Computed values

ReAlSi (No. 107) by LDA => E_f -0.5 eV/atom
ordered Cd0.25Zn0.75S0.25Se0.75 (No. 8) by TASK => hole conductivity effective mass (directional harmonic mean) 0.412 m₀
InGaSTe (P-3m1), -0.5% biaxial strain in the (0001) plane by rVV10 => strain energy Es 0.318 meV atom⁻¹, average in-plane stress (tensile positive) -0.347 GPa
Ti2Zn2Sn (No. 65) by HSE => bulk modulus K 114 GPa
chalcopyrite CuAlSe2, under biaxial strain of -2% in the (100) plane by GGA-PBEsol => theoretical lowest direct band-gap energy E_dir 0.992 eV [experiment: unstrained CuAlSe2 (chalcopyrite, I-42d): band gap = 2.7 eV (298 K)]
Hf2ZrTi3N6 (C2/m), at 12 GPa by HSEsol+SOC => cell volume per atom 10 Å³/atom
SrPb5S6 (No. 12), P = 1.5 GPa by r²SCAN => lowest q = 0 optical phonon frequency ν_opt (minus sign if imaginary) 49.14 cm-1
ordered Mg0.25Cd0.25Hg0.5Te (No. 111) by HSE => theoretical electronic band gap 1.1 eV
Pb3Sn2Se4Te (No. 160) by HSE => E_f -0.5 eV/atom
ReFeB2 (No. 38) by SevenNet-l3i5 (machine-learned potential) => polycrystalline shear modulus in the Voigt-Reuss-Hill approximation 90.63 GPa, Hill Young's modulus EH 246.9 GPa, Poisson's ratio (Voigt–Reuss–Hill average) 0.362, longitudinal sound velocity vl (polycrystalline) 5.926 km s⁻¹, transverse wave speed cT in a polycrystalline solid 2.754 km s⁻¹, elastic Debye temperature θD 441.3 K
Rh10NiPt (No. 139) by HSE => theoretical electronic band gap 0.0 eV
NbNi4 (No. 87) by rev-vdW-DF2 => E_f -0.2 eV/atom